First-principles data

ordered ZnGa₀.₅In₁.₅O₄ (No. 166), biaxial ε_∥ = -1.2%, (0001) plane by r2SCAN meta-GGA => out-of-plane strain normal to (0001) 0.962 %
GeCSi₆ (No. 146), biaxial ε_∥ = -1%, (0001) plane by r2SCAN meta-GGA => out-of-plane strain normal to (0001) 0.789 %
CrMoN2 (P63/mmc), +3.6% biaxial strain in the (0001) plane by DFT (PBEsol) => out-of-plane strain normal to (0001) -1.847 %
germanium monosulfide (No. 160), biaxial ε_∥ = -2%, (0001) plane by rev-vdW-DF2 => out-of-plane strain normal to (0001) 2.801 %
ZrReS₃Te (No. 156), biaxial ε_∥ = +2.4%, (0001) plane by PBE+D3(BJ) => out-of-plane strain normal to (0001) -1.106 %
ordered Ge₀.₄Si₀.₆C (No. 156), biaxial ε_∥ = -3%, (0001) plane by DFT (PBE) => out-of-plane strain normal to (0001) 0.677 %
Ag₂CuIn intermetallic (No. 156), biaxial ε_∥ = -0.75%, (0001) plane by DFT (PBEsol) => out-of-plane strain normal to (0001) 0.796 %
T2-MgAl₂C₂, biaxial ε_∥ = +1.2%, (0001) plane by DFT (PBEsol) => out-of-plane strain normal to (0001) -0.510 %
breithauptite (nickel antimonide), biaxial ε_∥ = +1.5%, (0001) plane by DFT (PBE) => out-of-plane strain normal to (0001) -1.249 %
ordered Sn₀.₅Ge₀.₂₅Si₀.₂₅ (No. 160), biaxial ε_∥ = +1.2%, (0001) plane by DFT (PBE) => out-of-plane strain normal to (0001) -0.583 %
ordered Sn₀.₃₇₅Si₀.₆₂₅ (No. 160), biaxial ε_∥ = +1%, (0001) plane by DFT (PBE) => out-of-plane strain normal to (0001) -0.416 %
ordered Sn₀.₆₂₅Si₀.₃₇₅ (No. 156), biaxial ε_∥ = -1.5%, (0001) plane by DFT (PBEsol) => out-of-plane strain normal to (0001) 0.888 %